Simulation summary

When the reaction O-H* + O-Zr(NMe2)3* → (O)2Zr(NMe2)2* + HNMe2 (later ligand exchange; following O-H* + Zr(NMe2)4 → O-Zr(NMe2)3* + HNMe2; the grafted Zr is bonded to two O of the surface) on m-ZrO₂(1̄11) surface hydroxylated with 4.5 bridge-bonded OH per nm² (1.33 nm² cell) is calculated with RPBE//r2SCAN+rVV10 (remark: r2SCAN+rVV10 missed its lab check on barriers), the reaction barrier is 0.85 eV and the reverse activation energy from the adsorbed products is 0.68 eV.

We ran HSE06 on arsenic substituting for oxygen in alpha-quartz silica (net spin 0 μB at charge +3 and 1 μB at charge +2) (remark: it has rearranged away from the named sites; an unsure charge correction; a lower state was found; such energies were too low in their lab check) and found that its vertical PL energy, conduction band electron captured by the defect at q = +3 is 4.47 eV and its Franck-Condon photoionization energy for hole release from charge +3 is 3.35 eV.

When mode I cleavage on (100) in molybdenum (Mo) (#229) (cut between atomic planes 1.58 Å apart) is calculated with r2SCAN+rVV10 on r2SCAN geometries (remark: not checked against measurements; r2SCAN probably overstates the clean faces' magnetism), the relaxed cleavage energy (sum over both faces, 1×1 cell) is 7.69 J/m², the unrelaxed work of separation (both surfaces combined) is 8.29 J/m² and the peak cohesive stress in unrelaxed cleavage, approximated by the stress at r2SCAN's peak-stress opening is 45.2 GPa.

We ran r2SCAN on a Zn atom (bonded to 4 O; 3.90 Å from the defect) at interstitial H (charge -1; as a hydroxyl; nearest metals Ga at 2.5 Å, Zn at 2.7 Å, In at 2.8 Å, In at 3.1 Å and In at 3.1 Å) in low-density a-InGaZnO₄ (ρ = 4.75 g/cm³) (remark: not checked against measurements; a learned potential made the glass; metals trap two of the electrons, and in HSE06 such forms are almost never as stable as charge +1; includes a lasting rearrangement of the glass; without the cell's charged background, about 0.2 eV higher per unit of positive charge; with the core hole its sign may differ) and found that its initial-state ΔBE(Zn 1s) vs. the Zn mean in the defect-free film is 0.34 eV and its Zn 1s binding energy shift without final-state effects, relative to the same atom in the absence of the defect is -0.25 eV.

When HfI4 adsorbed on β-Si3N4(0001) with 6.0 F and 6.0 NH per nm² (coverage 0.67 per nm², intact) is calculated with rev-vdW-DF2//r2SCAN+rVV10 (remark: not checked against measurements), the electronic adsorption energy ΔE_ads, exothermic negative is -0.47 eV.

When WBr₃* dissociation to WBr₂* + Br* at the (110) surface of tungsten is calculated with harmonic transition-state theory on optB88-vdW//rev-vdW-DF2 (remark: the same calculation in rev-vdW-DF2 missed its lab check on barriers; no saddle, as the path falls straight to the products; a reactant or product has no intact minimum; further bonds break past the saddle), the log10 of the reverse rate constant in s⁻¹ at 300 °C, per site at unit coverages is 1.5.

When the reaction O-H* + HfCp2Me2 → O-Hf(C5H5)2Me* + CH4 (HfCp2Me2 = bis(cyclopentadienyl)dimethylhafnium) at a full inhibitor layer of butanethiol (bound by BuSH + OH* → C4H9S* + H2O; 3.3 per nm²) on a-HfO₂ with a surface OH coverage of 6.7 per nm² (1.19 nm² cell) is calculated with r2SCAN+rVV10 (remark: not checked against measurements; a surface atom is drawn up, over an unknown barrier; one patch of a glass that a learned potential made), the ΔE_rxn (separated reactants → adsorbed products) is -0.43 eV.

When gaseous CH3C≡CH (name: propyne) is calculated with ωB97M-V//ωB97X-D3(BJ), the vertical ionization energy is 10.31 eV and the ionization energy (adiabatic) is 10.05 eV.

We ran r2SCAN + one-dimensional multiphonon theory with HSE06 coupling on a manganese interstitial defect in germanium (Ge) (net spin 5 μB at charge +2 and 4 μB at charge +1) (remark: the carrier changes its orbital on the way; from an extrapolated curve; other routes probably dominate; such values missed their lab check badly, and real capture can be far faster) and found that its direct multiphonon-emission cross section for conduction-band electron capture at room temperature, q = +2 is 4.9e-17 cm².

When the gas-phase dissociative ionization e⁻ + Fe(C4H6)(CO)3 → Fe(CO)3 + 1,3-C4H6⁺ + 2 e⁻ (ligand: butadiene) is calculated with PBE0-D3(BJ)//ωB97X-D3(BJ) (remark: not checked against measurements; the double hybrid and the other functionals disagree), the thermochemical onset at 0 K is 10.97 eV.

When the gas-phase abstraction Ru(chd)(CO)3 + CH3 → Ru(cyclo[CH2CHCHCHCHCH])(CO)3 + CH4 (chd: 1,3-cyclohexadiene) is calculated with ωB97X-D3(BJ), the net atomic charge of Ru in the first product by Hirshfeld partitioning is 0.27 e, the distance between the newly bonded C and H atoms in the second product is 1.10 angstrom, the second-product Mayer bond order for the newly created C–H bond is 1.00 and the q(C) (Hirshfeld, second product) is -0.17 e.

We ran optB88-vdW//rev-vdW-DF2 on the reaction cyclo[CH2CH2CHCHCH]* → CpH* + H* on Si-terminated IrSi(011) (axes b < a < c) (remark: not checked against measurements) and found that its ΔE_rxn (species adsorbed separately) is 0.19 eV.